transition-state theory on optB88-vdW//r²SCAN+rVV10 gives the reaction O-[C4H12NSi]* + HfCpCl3 → O-Hf(C5H5)Cl2* + [C4H12NSi]Cl (HfCpCl3 = trichloro(cyclopentadienyl)hafnium) at a full inhibitor layer of bis(dimethylamino)dimethylsilane (bound by SiMe2(NMe2)2 + H* → SiC4H12N* + C2H7N; 1.7 per nm²) on a-HfO2 slab with 6.7 surface OH per nm² (1.19 nm² supercell, gas pressure 10 Pa) (remark: not checked against measurements; an unconfirmed saddle; one patch of a glass that a learned potential made; with estimated vibrations) a log10 of the net rate per site in s⁻¹, ignoring competing reactions (150 °C) of -17.1, a log10 of the net rate per site in s⁻¹, ignoring competing reactions (250 °C) of -14.2 and a log10 of the net rate per site in s⁻¹, ignoring competing reactions (350 °C) of -12.2.
ωB97M-V without VV10//ωB97X-D3(BJ) gives gaseous AlEtCl (name: chloro(ethyl)aluminium) a dipole moment of 2.12 D.
RPBE predicts that HfRh3 in Pm-3m, #221 (remark: not checked against measurements) has a Fermi surface area summed over both spins of 41.1 Å⁻², a mean Fermi velocity of 5.08 ×10⁵ m/s and a density of states at the Fermi level of 0.959 states/(eV atom).
HSE06-D3(BJ)//r²SCAN+rVV10 gives the reaction Si3H8(g) + H* → Si2H5* + SiH4(g) (exchange with a surface group; the molecule's Si atom gives one of its own H atoms to the leaving group, and takes the surface's) at a surface Si atom on H-passivated Si(001)-(2×1) (lateral cell area of 2.36 nm²) (remark: not checked against measurements) an adsorption energy before reaction (negative if bound) of -0.66 eV, a reaction energy (from the separated reactants to the separated products) of -0.54 eV, a reaction energy (from the separated reactants to the adsorbed products, before desorption) of -0.78 eV and a desorption energy of the gaseous product of 0.25 eV.
harmonic transition-state theory on rev-vdW-DF2 predicts that HCl_ad → Cl_ad + H_ad on MoSi2(112) (tetragonal, Si termination, preadsorbed F at 9.7 nm⁻²) (lateral cell area: 1.24 nm²) (remark: this method missed its lab check on clean surfaces' barriers; the surface itself rearranges; the layer rearranges into a higher form than its reference, and a lower one may exist; may include a further rebuilding of the surface) has a log10 of the backward rate constant in s⁻¹ (300 °C, per site at unit coverages) of 4.1.
rev-vdW-DF2 on r²SCAN+rVV10 geometries gives one N2 molecule in Al2O3 in non-crystalline form (most stable site in a single supercell, center 1.64 Å from the nearest unperturbed host atom, shortest guest–host distance d(N–Al) = 2.45 Å) (remark: not checked against measurements; a learned potential made the glass; bonds of the glass change; for the intact gas, which may also react with the glass) a solution energy (from the free gas, negative if bound) of 1.01 eV.
PBEsol predicts that rutile TiO2 with 1 Be for Ti and 2 F for O in 8 formula units (lowest arrangement found, stress-free, space group Cm, the ideal rutile cell's axes a ≤ b, single domain at 0 K and fixed strain) (remark: the same calculation in r2SCAN+rVV10 missed its lab check; the cell is polar, so this may be a frozen ferroelectric's response; undoped rutile TiO2 comes out much too soft) has a permittivity between fields of ±1 MV/cm (along c) of 98.8, a polarization induced by 1 MV/cm (along c) of 8.66 μC/cm² and an energy density stored at 1 MV/cm (along c) of 4.29 J/cm³.
r²SCAN+rVV10 on rev-vdW-DF2 geometries predicts that an ordered monolayer of the phosphonic acid C10H6F17O3P (R-PO(OH)2 → RPO3H* + ½ H2, R = 1H,1H,2H,2H-perfluorodecyl) on bare Mo(110) substrate (2.38 molecules/nm², 1 per cell) (remark: this kind of calculation missed its lab check; such changes were mostly too negative) has a change in work function on coating of -0.84 eV.
r²SCAN ΔSCF predicts that an O atom (neighbours Zn at 1.89 Å (which has 4 O), In at 2.05 Å (4 O), In at 2.08 Å (5 O); 3.48 Å from the defect) at interstitial H (charge -1; as H on metal; nearest metals Zn at 1.7 Å, In at 2.0 Å, Ga at 2.9 Å, Zn at 2.9 Å and Zn at 3.2 Å) in amorphous In-Ga-Zn-O (In:Ga:Zn = 3:1:2) (remark: not checked against measurements; a learned potential made the glass; usually not the lowest form at this charge; without the cell's charged background, about 0.2 eV higher per unit of positive charge) has a core-level O 1s binding-energy shift (relative to its element's mean in the defect-free film) of -0.14 eV.
harmonic transition-state theory on r²SCAN+rVV10//rev-vdW-DF2 predicts that the dissociation of adsorbed SiH2Cl2 into adsorbed SiHCl2 and H on Co/Si-terminated CoSi(100) with 20.5 preadsorbed Co atoms per nm² (lateral cell area: 1.17 nm²) (remark: the same calculation in rev-vdW-DF2 missed its lab check on clean surfaces' barriers; the energy of spin polarization is rev-vdW-DF2's; the saddle is mainly another motion than the bond's breaking; the slab's lower magnetic state isn't used; further bonds break past the saddle) has a log10 of the reaction probability per collision from the gas (300 °C) of 0.0.
r2SCAN gives an O atom (bonded to 2 Ga and 1 Zn; 2.60 Å from the defect) at interstitial H (charge -1; as H on metal; nearest metals Ga at 1.6 Å, Zn at 1.8 Å, Ga at 3.0 Å, Zn at 3.2 Å and Ga at 3.3 Å) in InGaZnO4 in a low-density amorphous state at 5.24 g/cm³ (remark: not checked against measurements; a learned potential made the glass; usually not the lowest form at this charge; without the cell's charged background, about 0.2 eV higher per unit of positive charge; with the core hole its sign may differ) an initial-state O 1s binding-energy shift (relative to its element's mean in the defect-free film) of -0.57 eV and an initial-state O 1s binding-energy shift (relative to the same atom without the defect) of 0.04 eV.
HSE06 on r²SCAN geometries predicts that an O atom (bonded to 1 In, 1 Ga and 1 Zn at 1.77 to 2.13 Å) in amorphous In-Ga-Zn-O (In:Ga:Zn = 1:3:2) (melt-quench model no. 5, without defects) (remark: such values missed their lab check; a learned potential made the glass) has a quadrupole coupling C_Q of ¹⁷O of 4.47 MHz.
r²SCAN+rVV10 gives interstitial Si inside the layer in free-standing monolayer 2H-WS2 (remark: the same atoms are lower as another defect; not checked against measurements) a binding energy of the free neutral atom to the sheet (positive if bound) of -0.32 eV.
PBEsol on r²SCAN+rVV10 geometries gives CaZrO3 in its perovskite form ((001) film at +3% biaxial strain, space group Cc, pseudocubic axes a ≤ b) (remark: this method missed its lab check) an optical permittivity along a of 4.54, an optical permittivity along b of 4.54 and an optical permittivity along c of 4.52.
transition-state theory on HSE06-D3(BJ)//r²SCAN+rVV10 gives the reaction NH2* + benzotriazole → C6H4N3* + NH3 on a-Si3N4 with 4.3 NH2/nm² and 4.3 NH/nm² (1.16 nm² supercell, gas pressure 10 Pa) (remark: r2SCAN+rVV10 missed its lab check on sticking probabilities; its edge-sharing tetrahedra may be unusually reactive; one patch of a glass that a learned potential made; the saddle may be that of another motion; the slab has a lower form) a Arrhenius activation energy of the reaction from the adsorbed state (250 °C) of 1.26 eV, a log10 of the rate constant of the reaction from the adsorbed state in s⁻¹ (250 °C) of 0.8, a log10 of the reverse rate constant in s⁻¹ (250 °C) of 3.8 and a log10 of the reaction probability per collision (250 °C) of -6.2.
LAK on r²SCAN geometries gives a Zn atom (bonded to 4 O; 3.63 Å from the defect) at an O vacancy (charge +2; the missing O was bonded to 2 In and 2 Zn; nearest metals In at 1.6 Å, Zn at 2.8 Å, In at 2.8 Å, Zn at 3.2 Å and Zn at 3.2 Å) in a-In-Zn-O (cation ratio In:Zn = 1:3) (remark: such values missed their lab check; a learned potential made the glass; includes a lasting rearrangement of the glass) a quadrupole coupling C_Q of ⁶⁷Zn of 37.8 MHz.
ωB97X-D3(BJ) predicts that the gas-phase reaction Hf(CH3)2Cp2 + SiCl(OSiH3)3 → Hf(CH3)Cp2Cl + Si(CH3)(OSiH3)3 (second reactant: a molecular model of a chloride; surface modeled: silica) has an activation entropy at 298 K and 1 bar (from separated reactants, singlet path) of -248.9 J/(mol K) and a zero-point contribution to the activation enthalpy (from separated reactants, singlet path) of 11.3 kJ/mol.
ωB97X-D3(BJ) gives gaseous PtI (name: platinum monoiodide) a Hirshfeld charge on the Pt atom of 0.21 e, a Hirshfeld charge on the I atom of -0.21 e, a Hirshfeld spin population on the Pt atom of 0.94 and a Hirshfeld spin population on the I atom of 0.06.
B2GP-PLYP-D3(BJ)//ωB97X-D3(BJ) gives the dissociative attachment process e + SnHF → H + SnF⁻ in the gas phase (remark: not checked against measurements) a thermochemical threshold energy at 0 K of 1.41 eV.
r2SCAN predicts that V/N co-doped o-HfO2 (nonpolar Pbcn, V on 12.5% of cation sites, N on 6.25% of anion sites) (unstressed, disorder represented by a single Hf28V4O60N4 quasirandom cell) (remark: not checked against measurements) has an energy relative to the polar Pca21 phase of -8.8 meV per formula unit.
r²SCAN ΔSCF on r²SCAN+rVV10 geometries predicts that a Cl atom (bonded to Si and Co of the surface) of reacted WCl5 (split into Cl2W (on Co and Si), 2 × Cl (on Si) and Cl (on Co and Si)) on bare CoSi2(111), ending in a Si-Co-Si trilayer (coverage 0.91 per nm²) (remark: not checked against measurements; other products may be lower) has a core-level Cl 2p3/2 binding-energy shift (relative to Cl bonded to H in gaseous HCl, after adding the adsorbate-free surface's work function) of -3.48 eV, an initial-state part of the Cl 2p3/2 shift (relative to Cl bonded to H in gaseous HCl, after adding the adsorbate-free surface's work function) of 0.71 eV and a final-state (screening) part of the Cl 2p3/2 shift (relative to Cl bonded to H in gaseous HCl, after adding the adsorbate-free surface's work function) of -4.19 eV.
PBE0-D3(BJ) gives gaseous SiBrCl3 a dipole moment of 0.18 D, a HOMO energy of -9.05 eV, a calculated HOMO-LUMO gap of 7.91 eV, a zero-point energy of 17.9 kJ/mol and a standard entropy at 298 K of 355 J/(mol K).
scalar-relativistic r²SCAN predicts that an isolated Sr⁰–Tl⁰ atom pair (lowest-energy spin-unrestricted solution found) has an expectation value of S² (0.35 Å apart) of 0.75, an expectation value of S² (0.4 Å apart) of 3.76, an expectation value of S² (0.45 Å apart) of 8.76, an expectation value of S² (0.5 Å apart) of 8.76, an expectation value of S² (0.6 Å apart) of 8.76 and an expectation value of S² (0.7 Å apart) of 0.78.
RPBE//rev-vdW-DF2 gives the reaction Zn(Me-amd)* → Zn* + Me-amd* on Rh(111) (Me-amd: N,N'-dimethylacetamidinate) an activation barrier from the adsorbed reactant of 0.00 eV.